Simulation summary

r²SCAN predicts that titanium substituting for molybdenum in Cr3Si-type Mo3Pt (sublattice concentration 1/24) has a density of states within about 0.4 eV of the Fermi level of 0.951 states/eV per atom.
r²SCAN gives lanthanum substituting for uranium in As2 Co1 U1 (space group P4/nmm) (sublattice concentration 1/8) (remark: doubtful) a density of states within about 0.4 eV of the Fermi level of 0.601 states/eV per atom, a spin polarisation near the Fermi level of -28.70 %, a net spin moment of the cell of 1.502 μB and a largest spin moment on one atom of 2.035 μB.
r²SCAN+D3(BJ) gives ScTe3 (space group P21/m) (remark: doubtful) a density of states within about 0.4 eV of the Fermi level of 0.241 states/eV per atom.
LDA (VWN) predicts that gold substituting for molybdenum in molybdenum monoboride (space group C2/c) (sublattice concentration 1/14) has a density of states within about 0.4 eV of the Fermi level of 0.440 states/eV per atom.
DFT-LDA gives D022 NbPd3 (space group I4/mmm) a density of states within about 0.4 eV of the Fermi level of 0.522 states/eV per atom.
HSE gives Bi substituting for Sb in La2AsSb (space group R-3m) (1 in 7) a density of states within about 0.4 eV of the Fermi level of 0.088 states/eV per atom.
r²SCAN predicts that cadmium substituting for palladium (next to 4 Ag and 8 Pd) in Ag1 Pd3 (space group Cmmm) (sublattice concentration 1/27) has a density of states within about 0.4 eV of the Fermi level of 0.937 states/eV per atom.
HSE gives a neutral missing lanthanum atom in Ga2 La1 Sc1 (space group P4/mmm) (simulation box of 32 atoms) a density of states within about 0.4 eV of the Fermi level of 0.458 states/eV per atom.
GGA-PBEsol predicts that a neutral Y-on-La antisite in La3Y3ScSe8 (space group R-3m) (30-atom cell) has a density of states within about 0.4 eV of the Fermi level of 0.501 states/eV per atom.
SOGGA11 gives Ag4 Al1 Zn2 (space group Cmmm) (remark: doubtful) a density of states within about 0.4 eV of the Fermi level of 0.279 states/eV per atom.
N12 gives epsilon carbide (Fe3C) a density of states within about 0.4 eV of the Fermi level of 0.880 states/eV per atom, a spin polarisation near the Fermi level of -34.63 % and a largest spin moment on one atom of 1.934 μB.
r²SCAN+rVV10 predicts that a neutral missing oxygen atom (next to 2 Co) in Ba2 Co2 La1 O8 Ta1 (space group P4/mmm) (simulation box of 28 atoms) has a density of states within about 0.4 eV of the Fermi level of 0.170 states/eV per atom, a spin polarisation near the Fermi level of -61.58 %, a net spin moment of the cell of 9.699 μB and a largest spin moment on one atom of 2.374 μB.
r²SCAN gives silver substituting for copper (site 1 of 2) in Au5 Cu3 (space group P4/mmm) (8.33% Ag doping) a density of states within about 0.4 eV of the Fermi level of 0.269 states/eV per atom.
GGA-PBEsol gives a neutral Ba-on-Sr antisite in BaSrPdAl (space group R3m) (28-atom cell) a density of states within about 0.4 eV of the Fermi level of 0.903 states/eV per atom.
HSE gives niobium substituting for tantalum in Al1 Ru4 Ta1 Ti2 (space group R3m) (sublattice concentration 1/4) a density of states within about 0.4 eV of the Fermi level of 0.056 states/eV per atom.
r²SCAN gives Ga substituting for B in W3B2 (space group P4/mbm) (1 in 12) a density of states within about 0.4 eV of the Fermi level of 0.427 states/eV per atom.